Computed values

Ag₂F₂O (C2/m, #12) was studied in r2SCAN, where its Pugh's ratio B/G equals 6.30, its speed of sound (longitudinal) equals 2.45 km/s, its v_t equals 0.89 km/s, its average sound velocity equals 1.01 km/s, its Θ_D equals 120 K and its minimum lattice thermal conductivity κ_min equals 0.38 W m-1 K-1.
CaLaPd₂ (Amm2, #38) was studied in r2SCAN (remark: metallic, and in good metals electrons carry most of the heat), where its Pugh's ratio B/G equals 2.67, its speed of sound (longitudinal) equals 3.72 km/s, its v_t equals 1.86 km/s, its average sound velocity equals 2.08 km/s, its Θ_D equals 214 K and its minimum lattice thermal conductivity κ_min equals 0.49 W m-1 K-1.
Within r2SCAN+rVV10, Al₂BaSe₄ (Cccm, #66) is found to have a m*_h,b of 0.82 mₑ, a c-axis hole mass m_h,c of 1.3 mₑ and an effective mass of holes in the a direction of 1.5 mₑ.
Within r2SCAN, ScHf2Al2 (P4/mbm) is found to have a hyperbolic window width of 0.00 eV and an average interband contribution to Im(ε) in the 800–2500 nm range of 28.
Within r2SCAN+rVV10 shifted to the HSE06 gap, LiBr·2H2O (P21/c) is found to have a lowest photon energy with direct absorption coefficient α_dir ≥ 1 μm⁻¹ of 5.80 eV, a calculated absorption onset energy minus bandgap of 0.06 eV, a lowest photon energy with direct absorption coefficient α_dir ≥ 10 μm⁻¹ of 6.44 eV, a direct absorption coefficient at 589 nm of 0.00 per μm and an ideal solar conversion efficiency of a 0.5 micron thick PV cell without phonon-assisted absorption of 0.0 %.
Within r2SCAN, Ac₂O₆Pu (Pnnm, #58) is found to have a net magnetization of 0.13 T.
Within r2SCAN+rVV10, CeClHI (P6₃mc, #186) is found to have an occupied I 5p band center relative to the valence band maximum of -2.82 eV, a 3p-projected electron count per Cl site in the occupied bands of 5.3 and an occupied Cl 3p band center relative to the valence band maximum of -4.50 eV.
Within r2SCAN, FeAsP (Pmn21) is found to have an electric field gradient V_zz at P of -8.40 ×10²¹ V/m² and a phosphorus electric field gradient (EFG) asymmetry parameter of 0.36.